compound & symmetry & theory & result & experiment \\
\hline
LuAuO2 & R-3m & HSE06 & computed direct gap Eg^dir 3.51 eV & - \\
calcium ferrite (Fe2CaO4) & - & r2SCAN+U & enthalpy of formation -2.19 eV atom⁻¹ & formation enthalpy -363.37 kcal/mol (298 K) \\
CuY2LiGe2 & P21/m, #11 & r2SCAN & shear modulus G 50 GPa; E-modulus 123 GPa & - \\
RuLuO4 & P21/c, #14 & r2SCAN & max. atomic moment 1.36 Bohr magnetons; magnetic polarization J 0.00 T; magnetic energy difference ΔE = E_other − EFM (lowest-energy other order) -165 meV per magnetic atom & - \\